DFT results

Q: What does r2SCAN meta-GGA give for an O atom (of a hydroxyl; neighbours In at 2.24 Å (which has 3 O), In at 2.29 Å (5 O), In at 2.33 Å (7 O); H at 0.994 Å; 0.99 Å from the defect) at interstitial H (charge -1; as a hydroxyl; nearest metals In at 2.6 Å, In at 2.6 Å, In at 2.6 Å, Ga at 2.8 Å and In at 2.9 Å) in amorphous oxide of In and Ga in the atomic ratio 2:1 (remark: such values missed their lab check; a learned potential made the glass; it may ionize in a larger cell; metals trap two of the electrons, and in HSE06 such forms are almost never as stable as charge +1)?
A: The quadrupole coupling C_Q of ¹⁷O is -4.53 MHz and the field-gradient asymmetry η is 0.10.